1. 4H-SiC:Al ([Al] = 10^17.5 cm⁻³, growth temperature 1500 °C, anion share 1): r2SCAN log₁₀ of the valence-band hole concentration in cm⁻³ 17.09, supersaturation expressed as a chemical potential difference -1.48 eV